crystal & case & method & remark & result \\
\hline
isolated system of one neutral chlorine atom and one neutral zinc atom & lowest state found, E(AB) − E(A) − E(B) & scalar-relativistic LDA & not checked against measurements & potential energy of interaction with the atoms 0.2 Å apart 9595.7 eV; potential energy of interaction with the atoms 0.25 Å apart 5964.7 eV; potential energy of interaction with the atoms 0.3 Å apart 3843.8 eV; potential energy of interaction with the atoms 0.35 Å apart 2581.6 eV; potential energy of interaction with the atoms 0.4 Å apart 1809.9 eV; potential energy of interaction with the atoms 0.45 Å apart 1318.8 eV \\
isolated system of one neutral oxygen atom and one neutral cadmium atom & lowest state found, E(AB) − E(A) − E(B) & scalar-relativistic CCSD(T) & not checked against measurements & potential energy of interaction with the atoms 0.2 Å apart 7266.5 eV; potential energy of interaction with the atoms 0.25 Å apart 4499.4 eV; potential energy of interaction with the atoms 0.3 Å apart 2937.4 eV; potential energy of interaction with the atoms 0.35 Å apart 2019.0 eV; potential energy of interaction with the atoms 0.4 Å apart 1447.9 eV; potential energy of interaction with the atoms 0.45 Å apart 1061.2 eV \\
an isolated pair of neutral He and Be atoms & lowest electronic state found, relative to the separate atoms & scalar-relativistic ωB97M-V & not checked against measurements & potential energy of interaction with the atoms 1.2 Å apart 2.650 eV; potential energy of interaction with the atoms 1.3 Å apart 2.142 eV; potential energy of interaction with the atoms 1.4 Å apart 1.760 eV; potential energy of interaction with the atoms 1.5 Å apart 1.452 eV; potential energy of interaction with the atoms 1.6 Å apart 1.194 eV; potential energy of interaction with the atoms 1.8 Å apart 0.789 eV \\
isolated system of one neutral magnesium atom and one neutral barium atom & lowest state found, E(AB) − E(A) − E(B) & scalar-relativistic r2SCAN & not checked against measurements & potential energy of interaction with the atoms 1.1 Å apart 89.01 eV; potential energy of interaction with the atoms 1.2 Å apart 65.02 eV; potential energy of interaction with the atoms 1.3 Å apart 47.67 eV; potential energy of interaction with the atoms 1.4 Å apart 34.58 eV; potential energy of interaction with the atoms 1.5 Å apart 25.00 eV; potential energy of interaction with the atoms 1.6 Å apart 18.07 eV \\
an isolated pair of neutral Cd and Ba atoms & lowest electronic state found, relative to the separate atoms & scalar-relativistic MP2 & not checked against measurements & potential energy of interaction with the atoms 3 Å apart 0.600 eV \\
isolated system of one neutral lithium atom and one neutral lead atom & lowest state found, E(AB) − E(A) − E(B) & scalar-relativistic Hartree-Fock & not checked against measurements; lacks spin-orbit coupling, which matters here & potential energy of interaction with the atoms 0.7 Å apart 160.5 eV; potential energy of interaction with the atoms 0.8 Å apart 102.6 eV; potential energy of interaction with the atoms 0.9 Å apart 66.30 eV; potential energy of interaction with the atoms 1 Å apart 43.72 eV; potential energy of interaction with the atoms 1.1 Å apart 29.57 eV; potential energy of interaction with the atoms 1.2 Å apart 20.45 eV \\
an isolated pair of neutral Be and W atoms & lowest electronic state found, relative to the separate atoms & scalar-relativistic LDA & not checked against measurements; lacks spin-orbit coupling, which matters here & potential energy of interaction with the atoms 0.7 Å apart 155.3 eV; potential energy of interaction with the atoms 0.8 Å apart 92.97 eV; potential energy of interaction with the atoms 0.9 Å apart 55.88 eV; potential energy of interaction with the atoms 1 Å apart 33.84 eV; potential energy of interaction with the atoms 1.1 Å apart 20.87 eV; potential energy of interaction with the atoms 1.2 Å apart 13.29 eV \\
isolated system of one neutral carbon atom and one neutral copper atom & lowest state found, E(AB) − E(A) − E(B) & scalar-relativistic Hartree-Fock & not checked against measurements & potential energy of interaction with the atoms 0.4 Å apart 704.0 eV; potential energy of interaction with the atoms 0.45 Å apart 509.2 eV; potential energy of interaction with the atoms 0.5 Å apart 363.3 eV; potential energy of interaction with the atoms 0.6 Å apart 187.1 eV; potential energy of interaction with the atoms 0.7 Å apart 102.0 eV; potential energy of interaction with the atoms 0.8 Å apart 58.85 eV \\
isolated system of one neutral hydrogen atom and one neutral cadmium atom & lowest state found, E(AB) − E(A) − E(B) & scalar-relativistic PBE0 & not checked against measurements & potential energy of interaction with the atoms 0.6 Å apart 61.69 eV; potential energy of interaction with the atoms 0.7 Å apart 36.20 eV; potential energy of interaction with the atoms 0.8 Å apart 21.95 eV; potential energy of interaction with the atoms 0.9 Å apart 13.42 eV; potential energy of interaction with the atoms 1 Å apart 8.066 eV; potential energy of interaction with the atoms 1.1 Å apart 4.620 eV \\
isolated system of one neutral chlorine atom and one neutral cobalt atom & lowest state found, E(AB) − E(A) − E(B) & scalar-relativistic LDA & not checked against measurements & potential energy of interaction with the atoms 0.5 Å apart 873.3 eV; potential energy of interaction with the atoms 0.6 Å apart 498.2 eV; potential energy of interaction with the atoms 0.7 Å apart 272.8 eV; potential energy of interaction with the atoms 0.8 Å apart 151.7 eV; potential energy of interaction with the atoms 0.9 Å apart 88.50 eV; potential energy of interaction with the atoms 1 Å apart 54.12 eV \\
isolated system of one neutral sodium atom and one neutral gold atom & lowest state found, E(AB) − E(A) − E(B) & scalar-relativistic CCSD(T) & not checked against measurements & potential energy of interaction with the atoms 0.5 Å apart 1305.8 eV; potential energy of interaction with the atoms 0.6 Å apart 725.0 eV; potential energy of interaction with the atoms 0.7 Å apart 428.1 eV; potential energy of interaction with the atoms 0.8 Å apart 263.2 eV; potential energy of interaction with the atoms 0.9 Å apart 166.4 eV; potential energy of interaction with the atoms 1 Å apart 107.2 eV \\
isolated system of one neutral hydrogen atom and one neutral hafnium atom & lowest state found, E(AB) − E(A) − E(B) & scalar-relativistic PBE0 & not checked against measurements; lacks spin-orbit coupling, which matters here & potential energy of interaction with the atoms 0.45 Å apart 171.4 eV; potential energy of interaction with the atoms 0.5 Å apart 126.4 eV; potential energy of interaction with the atoms 0.6 Å apart 71.31 eV; potential energy of interaction with the atoms 0.7 Å apart 41.72 eV; potential energy of interaction with the atoms 0.8 Å apart 25.03 eV; potential energy of interaction with the atoms 0.9 Å apart 15.05 eV \\
isolated system of one neutral oxygen atom and one neutral yttrium atom & lowest state found, E(AB) − E(A) − E(B) & scalar-relativistic PBE0 & not checked against measurements & potential energy of interaction with the atoms 1 Å apart 38.23 eV; potential energy of interaction with the atoms 1.1 Å apart 19.74 eV; potential energy of interaction with the atoms 1.2 Å apart 8.667 eV; potential energy of interaction with the atoms 1.3 Å apart 1.820 eV; potential energy of interaction with the atoms 1.4 Å apart -2.459 eV; potential energy of interaction with the atoms 1.5 Å apart -5.058 eV \\
isolated system of one neutral technetium atom and one neutral osmium atom & lowest state found, E(AB) − E(A) − E(B) & scalar-relativistic r2SCAN & not checked against measurements & potential energy of interaction with the atoms 0.8 Å apart 656.5 eV; potential energy of interaction with the atoms 0.9 Å apart 385.5 eV; potential energy of interaction with the atoms 1 Å apart 228.7 eV \\
isolated system of one neutral silicon atom and one neutral gold atom & lowest state found, E(AB) − E(A) − E(B) & scalar-relativistic ωB97M-V & not checked against measurements & potential energy of interaction with the atoms 1.2 Å apart 48.98 eV; potential energy of interaction with the atoms 1.3 Å apart 30.08 eV; potential energy of interaction with the atoms 1.4 Å apart 17.99 eV; potential energy of interaction with the atoms 1.5 Å apart 10.17 eV; potential energy of interaction with the atoms 1.6 Å apart 5.077 eV; potential energy of interaction with the atoms 1.8 Å apart -0.300 eV \\
isolated system of one neutral helium atom and one neutral nitrogen atom & lowest state found, E(AB) − E(A) − E(B) & scalar-relativistic MP2 & not checked against measurements & potential energy of interaction with the atoms 2 Å apart 0.269 eV; potential energy of interaction with the atoms 2.2 Å apart 0.120 eV; potential energy of interaction with the atoms 2.4 Å apart 0.051 eV; potential energy of interaction with the atoms 2.6 Å apart 0.020 eV \\
isolated system of one neutral indium atom and one neutral bismuth atom & lowest state found, E(AB) − E(A) − E(B) & scalar-relativistic ωB97M-V & not checked against measurements; lacks spin-orbit coupling, which matters here & potential energy of interaction with the atoms 1.2 Å apart 146.8 eV; potential energy of interaction with the atoms 1.3 Å apart 94.83 eV; potential energy of interaction with the atoms 1.4 Å apart 61.69 eV; potential energy of interaction with the atoms 1.5 Å apart 40.29 eV; potential energy of interaction with the atoms 1.6 Å apart 26.31 eV; potential energy of interaction with the atoms 1.8 Å apart 10.91 eV \\
isolated system of one neutral gallium atom and one neutral iridium atom & lowest state found, E(AB) − E(A) − E(B) & scalar-relativistic Hartree-Fock & not checked against measurements; lacks spin-orbit coupling, which matters here & potential energy of interaction with the atoms 1 Å apart 181.1 eV; potential energy of interaction with the atoms 1.1 Å apart 115.0 eV; potential energy of interaction with the atoms 1.2 Å apart 73.93 eV; potential energy of interaction with the atoms 1.3 Å apart 47.22 eV; potential energy of interaction with the atoms 1.4 Å apart 30.24 eV; potential energy of interaction with the atoms 1.5 Å apart 19.13 eV \\
isolated system of one neutral bromine atom and one neutral cadmium atom & lowest state found, E(AB) − E(A) − E(B) & scalar-relativistic LDA & not checked against measurements & potential energy of interaction with the atoms 1.3 Å apart 48.48 eV; potential energy of interaction with the atoms 1.4 Å apart 31.15 eV; potential energy of interaction with the atoms 1.5 Å apart 19.69 eV; potential energy of interaction with the atoms 1.6 Å apart 12.03 eV; potential energy of interaction with the atoms 1.8 Å apart 3.491 eV; potential energy of interaction with the atoms 2 Å apart -0.210 eV \\
isolated system of one neutral lutetium atom and one neutral osmium atom & lowest state found, E(AB) − E(A) − E(B) & scalar-relativistic PBE0 & not checked against measurements & potential energy of interaction with the atoms 1 Å apart 259.2 eV \\
isolated system of one neutral niobium atom and one neutral indium atom & lowest state found, E(AB) − E(A) − E(B) & scalar-relativistic r2SCAN & not checked against measurements & potential energy of interaction with the atoms 2.4 Å apart -1.295 eV \\
isolated system of one neutral rubidium atom and one neutral zirconium atom & lowest state found, E(AB) − E(A) − E(B) & scalar-relativistic LDA & not checked against measurements & potential energy of interaction with the atoms 0.7 Å apart 726.7 eV; potential energy of interaction with the atoms 0.8 Å apart 459.6 eV; potential energy of interaction with the atoms 0.9 Å apart 299.8 eV; potential energy of interaction with the atoms 1 Å apart 198.2 eV; potential energy of interaction with the atoms 1.1 Å apart 132.6 eV; potential energy of interaction with the atoms 1.2 Å apart 89.45 eV \\
isolated system of one neutral nickel atom and one neutral yttrium atom & lowest state found, E(AB) − E(A) − E(B) & scalar-relativistic LDA & not checked against measurements & potential energy of interaction with the atoms 1.2 Å apart 34.18 eV; potential energy of interaction with the atoms 1.3 Å apart 18.69 eV; potential energy of interaction with the atoms 1.4 Å apart 9.137 eV; potential energy of interaction with the atoms 1.5 Å apart 3.251 eV; potential energy of interaction with the atoms 1.6 Å apart -0.294 eV; potential energy of interaction with the atoms 1.8 Å apart -3.628 eV \\
an isolated pair of neutral Zn and Te atoms & lowest electronic state found, relative to the separate atoms & scalar-relativistic PBE0 & not checked against measurements & potential energy of interaction with the atoms 2.2 Å apart -0.737 eV; potential energy of interaction with the atoms 2.4 Å apart -0.893 eV \\
isolated system of one neutral lithium atom and one neutral ruthenium atom & lowest state found, E(AB) − E(A) − E(B) & scalar-relativistic CCSD(T) & not checked against measurements & potential energy of interaction with the atoms 1.4 Å apart 3.464 eV; potential energy of interaction with the atoms 1.5 Å apart 2.001 eV; potential energy of interaction with the atoms 1.6 Å apart 0.986 eV; potential energy of interaction with the atoms 1.8 Å apart -0.381 eV; potential energy of interaction with the atoms 2 Å apart -1.163 eV \\
isolated system of one neutral nitrogen atom and one neutral tin atom & lowest state found, E(AB) − E(A) − E(B) & scalar-relativistic CCSD(T) & not checked against measurements & potential energy of interaction with the atoms 1 Å apart 58.22 eV; potential energy of interaction with the atoms 1.1 Å apart 35.82 eV; potential energy of interaction with the atoms 1.2 Å apart 20.97 eV; potential energy of interaction with the atoms 1.3 Å apart 11.26 eV; potential energy of interaction with the atoms 1.4 Å apart 5.085 eV; potential energy of interaction with the atoms 1.5 Å apart 1.299 eV \\
isolated system of one neutral manganese atom and one neutral palladium atom & lowest state found, E(AB) − E(A) − E(B) & scalar-relativistic MP2 & not checked against measurements & potential energy of interaction with the atoms 0.3 Å apart 7495.7 eV; potential energy of interaction with the atoms 0.35 Å apart 5033.8 eV; potential energy of interaction with the atoms 0.4 Å apart 3505.6 eV; potential energy of interaction with the atoms 0.45 Å apart 2511.6 eV; potential energy of interaction with the atoms 0.5 Å apart 1849.6 eV; potential energy of interaction with the atoms 0.6 Å apart 1011.7 eV \\
isolated system of one neutral zinc atom and one neutral lead atom & lowest state found, E(AB) − E(A) − E(B) & scalar-relativistic MP2 & not checked against measurements; lacks spin-orbit coupling, which matters here & potential energy of interaction with the atoms 1.1 Å apart 131.1 eV; potential energy of interaction with the atoms 1.2 Å apart 82.75 eV; potential energy of interaction with the atoms 1.3 Å apart 52.68 eV; potential energy of interaction with the atoms 1.4 Å apart 33.75 eV; potential energy of interaction with the atoms 1.5 Å apart 21.67 eV; potential energy of interaction with the atoms 1.6 Å apart 13.88 eV \\
isolated system of one neutral nitrogen atom and one neutral iodine atom & lowest state found, E(AB) − E(A) − E(B) & scalar-relativistic Hartree-Fock & not checked against measurements & potential energy of interaction with the atoms 1.1 Å apart 46.10 eV; potential energy of interaction with the atoms 1.2 Å apart 28.14 eV; potential energy of interaction with the atoms 1.3 Å apart 16.82 eV; potential energy of interaction with the atoms 1.4 Å apart 9.804 eV; potential energy of interaction with the atoms 1.5 Å apart 5.529 eV; potential energy of interaction with the atoms 1.6 Å apart 2.966 eV \\
isolated system of one neutral helium atom and one neutral osmium atom & lowest state found, E(AB) − E(A) − E(B) & scalar-relativistic CCSD(T) & not checked against measurements; lacks spin-orbit coupling, which matters here & potential energy of interaction with the atoms 2 Å apart 0.791 eV; potential energy of interaction with the atoms 2.2 Å apart 0.514 eV; potential energy of interaction with the atoms 2.4 Å apart 0.321 eV; potential energy of interaction with the atoms 2.6 Å apart 0.191 eV; potential energy of interaction with the atoms 2.8 Å apart 0.108 eV; potential energy of interaction with the atoms 3 Å apart 0.058 eV \\
isolated system of one neutral nitrogen atom and one neutral germanium atom & lowest state found, E(AB) − E(A) − E(B) & scalar-relativistic r2SCAN & not checked against measurements & potential energy of interaction with the atoms 1.5 Å apart -3.057 eV \\
an isolated pair of neutral Ge and Rh atoms & lowest electronic state found, relative to the separate atoms & scalar-relativistic PBE0 & not checked against measurements & potential energy of interaction with the atoms 0.7 Å apart 652.5 eV; potential energy of interaction with the atoms 0.8 Å apart 397.2 eV; potential energy of interaction with the atoms 0.9 Å apart 248.6 eV; potential energy of interaction with the atoms 1 Å apart 156.9 eV; potential energy of interaction with the atoms 1.1 Å apart 97.94 eV; potential energy of interaction with the atoms 1.2 Å apart 59.50 eV \\